DFT-r2SCAN gives Cd3In2GaP3Se3 [Cm] (at a pressure of 1 GPa) (remark: without LO-TO splitting) a highest-frequency Γ mode without LO–TO splitting of 354 cm-1.

DFT-r2SCAN gives AgZnGe [F-43m] (remark: without LO-TO splitting) a highest-frequency Γ mode without LO–TO splitting of 168 cm-1.

DFT-r2SCAN gives Rb2MnI4 [I4/mmm] (-2.25% (001) biaxial strain, out-of-plane dimension fixed) a magnetic moment of 0.00 μB per atom.

r2SCAN+rVV10 predicts that BaNiGa [P-6m2] has a mean atomic volume of 24.8 A^3/atom.

RPA@r2SCAN predicts that scandium arsenate [I41/a] has a formation energy per atom of -2.56 eV atom⁻¹.

DFT-PBEsol gives Cd5MgSe3Te3 [P3m1] a formation energy per atom of -0.54 eV atom⁻¹.

DFT (LDA) predicts that NbRuN2 [Pmc21] (remark: doubtful: it includes the strain energy of another functional's geometry) has a formation energy per atom of -0.81 eV atom⁻¹.

r2SCAN+SOC gives Ti2ZrZn [P4mm] a near-Fermi-level density of states (DOS, window half-width ≈ 0.2 eV) of 1.014 states/eV per atom and an average vF of 2.607 10⁵ m/s.

DFT-PBEsol predicts that CsRbZn2Sb2 [P-3m1] has a K0 of 27 GPa.

DFT-PBEsol predicts that Ni4SeTe3 [R3m] (remark: without LO-TO splitting) has a highest-frequency Γ mode without LO–TO splitting of 274 cm-1.

vdW-DF2 gives MgZn4Se5 [I-4m2] (ε_biax = -3% in the (001) plane) an energy difference ΔE with respect to the unstrained lattice of 9.523 meV/atom and a ⟨σ∥⟩ (tension positive) of -1.984 GPa.

DFT-PBEsol predicts that Ag2Al2SSe3 [C2] (ε = +3.6% along [100], all other strain components zero) (remark: without LO-TO splitting) has a highest-frequency Γ mode without LO–TO splitting of 381 cm-1.

rVV10 gives Zr2SnAsTe2 [P-4m2] a stiffness matrix element C33 of 119.2 GPa, a stiffness matrix element C44 of 41.97 GPa, a Poisson's ratio (Voigt–Reuss–Hill average) of 0.303, a longitudinal sound speed in the polycrystalline material of 4.241 km/s, a shear sound speed (polycrystalline) of 2.254 km/s and a Debye temperature from elastic constants of 258.7 K.

PET-OMAD-S (machine-learned potential) gives BeCdSe2 [I-42d] a mean atomic volume of 21.7 A^3/atom.

optB86b-vdW predicts that PbZn3S2Te2 [R3m] (with the lattice vectors of CdZn3S2Te2) has a theoretical minimum direct energy gap of 0.658 eV.

HSEsol predicts that LaNiO2 [P4/mmm] (-2.4% biaxial strain in the (001) plane) has a theoretical energy gap of 0.00 eV.

DFT-PBEsol gives KLu2FeO6 [R-3] a mean atomic volume of 13.5 A^3/atom.

DFT-r2SCAN predicts that Sn5SSe3Te [I4mm] has a theoretical energy gap of 0.19 eV.

DFT-r2SCAN gives Ca3SSe2 [Immm] (remark: without LO-TO splitting) a highest-frequency Γ mode without LO–TO splitting of 229 cm-1.

DFT-HSE06 predicts that Mg2SSe [I-42d] (ε_biax = -3% in the (001) plane) has a theoretical minimum direct energy gap of 4.073 eV.

DFT-HSE06 gives cadmium selenide [R3m] a theoretical minimum direct energy gap of 1.520 eV. Experiment gives CdSe (P63mc) a band gap of 1.74 eV (300 K).

EAM (force field) gives Ti2Co3Al [Cmmm] a lowest optical phonon frequency at Γ (imaginary shown as negative) of -70.90 cm-1.

DFT-PBEsol gives Li2TlSbO4 [I-42m] a hole conductivity effective mass (directional harmonic mean) of 1.147 m_e, a shear modulus (VRH average) of 13.30 GPa, a Hill-averaged Young's modulus of 36.84 GPa, a stiffness matrix element C11 of 89.21 GPa and a stiffness matrix element C12 of 45.33 GPa.

DFT-PBEsol gives CdIr2Sn2 [P-3m1] (+3% (0001) biaxial strain, out-of-plane dimension fixed) (remark: without LO-TO splitting) a highest-frequency Γ mode without LO–TO splitting of 182 cm-1.

TM predicts that Ca2OTe [I-42d] has a hole conductivity effective mass (directional harmonic mean) of 1.842 m_e.

HISS predicts that B2 cobalt aluminide [Pm-3m] (shear strain of +1.2% between the [110] and [001] directions) has a theoretical energy gap of 0.00 eV. When unstrained CoAl (Pm-3m) is measured, the band gap is 0 eV (metallic, no gap).

r2SCAN+D3(BJ) predicts that Ti3S2Se4 [P3m1] has a mean atomic volume of 20.9 A^3/atom.

DFT-HSE06 predicts that Pb5Se4Te [C2/m] has a theoretical minimum direct energy gap of 0.870 eV.

PET-OMat-S (machine-learned potential) gives ScZrRuCo [P4mm] (+2.4% (100) biaxial strain, out-of-plane dimension fixed) a lowest optical phonon frequency at Γ (imaginary shown as negative) of 111.1 cm-1.

DFT-HSE06 gives CdGa2GeAs4 [I-42m] (with the lattice vectors of CdGa2SnAs4) a theoretical minimum direct energy gap of 0.367 eV.

rSCAN predicts that ZnHg3Te4 [R3m] (remark: doubtful: it includes the strain energy of another functional's geometry) has a formation energy per atom of -0.27 eV atom⁻¹.

PET-MAD-S 1.6 (machine-learned potential) gives In3Al5P6Bi2 [R3m] a shear modulus (VRH average) of 28.68 GPa, a Hill-averaged Young's modulus of 74.79 GPa, a stiffness matrix element C11 of 103.1 GPa, a stiffness matrix element C12 of 40.99 GPa, a stiffness matrix element C13 of 40.97 GPa and a stiffness matrix element C33 of 120.7 GPa.